Compound, Space group, System, Theory, Energy of formation [eV]
cubic NaSr3Ti4O12, Im-3m, "neutral O-site vacancy (V_O), O-rich limit", r2SCAN meta-GGA, -0.30